Calculated properties

Task: estimate the DFT (r2SCAN) result for Ca on Zr's site next to a vacancy of O in monoclinic ZrO2 in P21/c (charge 0, on the O site with 3 Zr at 2.05 to 2.16 Å).
Answer: Q_Zr (Bader, single atom at r = 5.2 Å from the defect centre) 2.65 e